{"formula": "surface reaction AlH(CH3)2(ads) → Al(CH3)2(ads) + H(ads) on NiAl(110) (Al/Ni termination, Al precoverage 12.8 nm⁻²)", "case": "lateral cell area: 0.94 nm²", "xc": "harmonic transition-state theory on rev-vdW-DF2", "remark": "this method missed its lab check on clean surfaces' barriers; an adsorbed state may be short-lived; the surface itself rearranges", "log10 of the backward rate constant in s⁻¹ (300 °C, per site at unit coverages)": 13.0}
{"formula": "elementary step Al(CH3)3Br* + * → Al(CH3)2Br* + CH3* on Al-terminated Al3Ti(110)", "xc": "harmonic transition-state theory on RPBE//rev-vdW-DF2", "remark": "an adsorbate has partly split; only an estimate, as no saddle converged; further bonds break past the saddle", "log10 of the backward rate constant in s⁻¹ (300 °C, per site at unit coverages)": 8.4}
{"formula": "the reaction Si3H8* → SiH3SiH2SiH2* + H* on Mo/Si-terminated tetragonal MoSi2(110)", "xc": "harmonic transition-state theory on rev-vdW-DF2", "remark": "this method missed its lab check on barriers; a bond is so stretched that an adsorbate may be little more than its pieces; it probably has a faster way to split", "log10 of the backward rate constant in s⁻¹ (300 °C, per site at unit coverages)": 3.3}
{"formula": "dissociation of adsorbed SiI3CH2CHCH2 into SiI2CH2CHCH2* and I* on Si-terminated NiSi2(111)", "xc": "harmonic transition-state theory on RPBE//rev-vdW-DF2", "log10 of the backward rate constant in s⁻¹ (300 °C, per site at unit coverages)": -1.7, "log10 of the reaction probability per collision from the gas (300 °C)": -14.7}
{"formula": "H2* dissociation to 2 H* on Mo(110) pre-covered with 10.7 O atoms/nm²", "case": "lateral cell area: 1.12 nm²", "xc": "harmonic transition-state theory on rev-vdW-DF2", "remark": "this method missed its lab check on clean surfaces' barriers; the layer rearranges into a lower form than its reference; the layer has a lower arrangement that the search missed", "log10 of the backward rate constant in s⁻¹ (300 °C, per site at unit coverages)": 5.9}
{"formula": "the reaction Cu(Cp)* → Cu* + (Cp)* on Al-terminated θ-CuAl2(001)", "xc": "harmonic transition-state theory on optB88-vdW//rev-vdW-DF2", "remark": "the same calculation in rev-vdW-DF2 missed its lab check on barriers; the surface itself rearranges; the saddle has no imaginary mode on a rigid slab", "log10 of the backward rate constant in s⁻¹ (300 °C, per site at unit coverages)": 9.4}
{"formula": "Al(CH3)3* + RuOF4* → Al(CH3)3F* + RuOF3* on Ru(0001)", "xc": "harmonic transition-state theory on RPBE//rev-vdW-DF2", "remark": "a bond is so stretched that an adsorbate may be little more than its pieces; a pose with a barely broken bond is lower; only an estimate, as no saddle converged", "log10 of the backward rate constant in s⁻¹ (300 °C, per site at unit coverages)": -5.1}
{"formula": "reaction N(CH3)2* + NH3* → HN(CH3)2* + NH2* on Mo/N-terminated β-Mo2N(001)", "xc": "harmonic transition-state theory on RPBE//rev-vdW-DF2", "log10 of the backward rate constant in s⁻¹ (300 °C, per site at unit coverages)": 11.4}
{"formula": "reaction between adsorbed H2O and one oxygen adatom to yield 2 surface-bound OH species on the Al/Co-terminated (110) face of CoAl", "xc": "harmonic transition-state theory on RPBE//rev-vdW-DF2", "log10 of the backward rate constant in s⁻¹ (300 °C, per site at unit coverages)": 11.9}
{"formula": "HCN(ads) → CH(ads) + N(ads) on CoSi(100) with mixed Co/Si termination", "xc": "harmonic transition-state theory on r2SCAN+rVV10//rev-vdW-DF2", "remark": "the same calculation in rev-vdW-DF2 missed its lab check on barriers; the energy of spin polarization is rev-vdW-DF2's; the slab's lower magnetic state isn't used", "log10 of the backward rate constant in s⁻¹ (300 °C, per site at unit coverages)": 1.1}
{"formula": "reaction Ti(N(CH3)2)4* → Ti(N(CH3)2)3* + N(CH3)2* on Si-terminated C54-TiSi2(111) precovered with 8.8 Si per nm²", "case": "lateral cell area: 1.82 nm²", "xc": "harmonic transition-state theory on rev-vdW-DF2", "remark": "this method missed its lab check on clean surfaces' barriers; the surface itself rearranges; the barrier may be far too high, as the path may not begin at the reactant's lowest pose; the search may have missed a lower arrangement of the layer; DFT didn't follow the whole path", "log10 of the backward rate constant in s⁻¹ (300 °C, per site at unit coverages)": 2.7}
{"formula": "cleavage of Pt(CH3)3* into Pt(CH3)2* and CH3* on PtSi(011) terminated by Si (axis convention b < a < c)", "xc": "harmonic transition-state theory on optB88-vdW//rev-vdW-DF2", "remark": "the same calculation in rev-vdW-DF2 missed its lab check on barriers; a pose with a barely broken bond is lower; no saddle was found on the path", "log10 of the backward rate constant in s⁻¹ (300 °C, per site at unit coverages)": -1.0}
{"formula": "iodine abstraction by the Si-terminated CoSi2(111) surface (SiI3N(C(CH3)(NCH(CH3)2))(CH(CH3)2)* → SiI2N(C(CH3)(NCH(CH3)2))(CH(CH3)2)* + I*)", "xc": "harmonic transition-state theory on optB88-vdW//rev-vdW-DF2", "remark": "the same calculation in rev-vdW-DF2 missed its lab check on barriers", "log10 of the backward rate constant in s⁻¹ (300 °C, per site at unit coverages)": -5.8, "log10 of the reaction probability per collision from the gas (300 °C)": -3.5}
{"formula": "reaction HI* + O* → OH* + I* on Si-terminated MnP-type RhSi(011) (axes b < a < c)", "xc": "harmonic transition-state theory on optB88-vdW//rev-vdW-DF2", "remark": "the same calculation in rev-vdW-DF2 missed its lab check on barriers; probably too high; no saddle, as the path falls straight to the products", "log10 of the backward rate constant in s⁻¹ (300 °C, per site at unit coverages)": -5.6}
{"formula": "dissociation of adsorbed SiI2OCH3 into SiIOCH3* and I* on Si-terminated NbSi2(10-12)", "xc": "harmonic transition-state theory on optB88-vdW//rev-vdW-DF2", "remark": "the same calculation in rev-vdW-DF2 missed its lab check on barriers; the surface itself rearranges", "log10 of the backward rate constant in s⁻¹ (300 °C, per site at unit coverages)": 8.3}
{"formula": "the reaction COH* → OH* + C* on Al-terminated Al3Ta(110)", "xc": "harmonic transition-state theory on RPBE//rev-vdW-DF2", "remark": "a lower minimum than the products' lies just after the saddle", "log10 of the backward rate constant in s⁻¹ (300 °C, per site at unit coverages)": -1.9}
{"formula": "the reaction Al(CH3)3Cl* + WCl4* → Al(CH3)2Cl* + W(CH3)Cl4* on W(110)", "xc": "harmonic transition-state theory on RPBE//rev-vdW-DF2", "remark": "the barrier may be far too high, as the path may not begin at the reactant's lowest pose; the path may not begin at the reactant's pose; only an estimate, as no saddle converged", "log10 of the backward rate constant in s⁻¹ (300 °C, per site at unit coverages)": 0.6}
{"formula": "surface reaction Si3H8* → SiH3SiH2SiH2* + H* on the Si-terminated IrSi(011) surface (axes b < a < c)", "xc": "harmonic transition-state theory on RPBE//rev-vdW-DF2", "remark": "an adsorbate has partly split; it probably has a faster way to split; no saddle was found on the path", "log10 of the backward rate constant in s⁻¹ (300 °C, per site at unit coverages)": -0.7}
{"formula": "dissociation of adsorbed COOH into CO2* and H* on Si-terminated TaSi2(10-12)", "xc": "harmonic transition-state theory on r2SCAN+rVV10//rev-vdW-DF2", "remark": "the same calculation in rev-vdW-DF2 missed its lab check on barriers; the surface itself rearranges", "log10 of the backward rate constant in s⁻¹ (300 °C, per site at unit coverages)": 5.1}
{"formula": "surface reaction of acac ligands with adsorbed CH3CH2OH to adsorbed Hacac and CH3CH2O on Ni(111)", "case": "Hacac: acetylacetone (enol), acac: acetylacetonate", "xc": "harmonic transition-state theory on optB88-vdW//rev-vdW-DF2", "remark": "the same calculation in rev-vdW-DF2 missed its lab check on barriers", "log10 of the backward rate constant in s⁻¹ (300 °C, per site at unit coverages)": 11.0}
{"formula": "CH3CH2CH3(ads) → CH3CH2CH2(ads) + H(ads) on RhAl(110) with mixed Al/Rh termination", "xc": "harmonic transition-state theory on RPBE//rev-vdW-DF2", "log10 of the backward rate constant in s⁻¹ (300 °C, per site at unit coverages)": 9.2, "log10 of the reaction probability per collision from the gas (300 °C)": -13.3}
{"formula": "the reaction Cu(hfac)(vtms)* → Cu(vtms)* + hfac* on Cu(111)", "case": "hfac: hexafluoroacetylacetonate, vtms: vinyltrimethylsilane, SiC5H12", "xc": "harmonic transition-state theory on RPBE//rev-vdW-DF2", "remark": "a lower minimum than the products' lies just after the saddle", "log10 of the backward rate constant in s⁻¹ (300 °C, per site at unit coverages)": 12.5}
{"formula": "elementary step HF* + O* → OH* + F* on tetragonal WSi2(112) with Si termination", "xc": "harmonic transition-state theory on optB88-vdW//rev-vdW-DF2", "remark": "the same calculation in rev-vdW-DF2 missed its lab check on barriers; the saddle is mainly another motion than the bond's breaking", "log10 of the backward rate constant in s⁻¹ (300 °C, per site at unit coverages)": -2.7}
{"formula": "the reaction Al(CH3CH(CH2)CH3)3* + TiCpCl3* → Al(CH3CH(CH2)CH3)3Cl* + TiCpCl2* on Al-terminated γ-TiAl(110)", "xc": "harmonic transition-state theory on RPBE//rev-vdW-DF2", "remark": "may include the slab's own magnetism; the program warned about an electronic state; only an estimate, as no saddle converged", "log10 of the backward rate constant in s⁻¹ (300 °C, per site at unit coverages)": -7.6}
{"formula": "N2H4* → NH2NH* + H* on Ir(111) already carrying 7.8 × 10¹⁴ NH/cm²", "case": "lateral cell area: 1.03 nm²", "xc": "harmonic transition-state theory on RPBE//rev-vdW-DF2", "remark": "the layer rearranges into a higher form than its reference, and a lower one may exist", "log10 of the backward rate constant in s⁻¹ (300 °C, per site at unit coverages)": 8.4}
{"formula": "dissociation of SiH3N(C(CH3)(NCH(CH3)2))(CH(CH3)2)* into SiH2N(C(CH3)(NCH(CH3)2))(CH(CH3)2)* and H* on Ni-terminated δ-Ni2Si(100) (b < a < c setting)", "xc": "harmonic transition-state theory on rev-vdW-DF2", "remark": "this method missed its lab check on barriers; it probably has a faster way to split", "log10 of the backward rate constant in s⁻¹ (300 °C, per site at unit coverages)": 9.6, "log10 of the reaction probability per collision from the gas (300 °C)": 0.0}